Simulation summary

- Ta3NbTi2C6 (C2, No. 5), under 10 GPa: MACE-MPA-0 (machine-learned potential) atomic volume 10.6 Å³ per atom